Calculated properties

DFT-LDA run on NbWO5 (space group Amm2), +2.4% isotropic strain within the (001) plane finished: electronic density of states near the Fermi level (within about 0.2 eV) = 0.458 states/eV per atom
SCAN run on Mn2FeCo (space group P4/mmm) finished: theoretical Eg = 0.00 eV